CH3C(CH2)CC(CH2)CH3* on Ru(10-11) | rev-vdW-DF2 | shortest bond from adsorbate C to surface Ru: 2.05 Å | shortest bond from adsorbate H to surface Ru: 1.90 Å | longest C-H bond length within the adsorbate: 1.17 Å | longest C-C bond length within the adsorbate: 1.51 Å
pyridine adsorbed on bare RuAl(110), coverage 1.00 per nm², intact | r2SCAN+rVV10 | shortest bond from adsorbate C to surface Ru: 2.17 Å | shortest bond from adsorbate N to surface Ru: 2.19 Å | shortest bond from adsorbate C to surface Al: 2.17 Å | shortest bond from adsorbate N to surface Al: 2.10 Å | shortest bond from adsorbate H to surface Ru: 2.01 Å | largest change in C-N bond length on adsorption: 0.109 Å
dmbd adsorbed on Ru/Si-terminated CsCl-type RuSi(110), dmbd: 2,3-dimethylbutadiene | rev-vdW-DF2 | shortest bond from adsorbate C to surface Ru: 2.25 Å | longest C-C bond length within the adsorbate: 1.52 Å
HfCp2Me2 adsorbed on bare RuO2(110), molecular adsorption, coverage 0.85 nm⁻² | r2SCAN+rVV10 (remark: the slab's magnetism is unchecked; the slab's magnetism is probably much exaggerated; at best metastable, as a reacted form is lower in r2SCAN+rVV10) | shortest bond from adsorbate C to surface Ru: 2.51 Å | largest change in Hf-C bond length on adsorption: 0.038 Å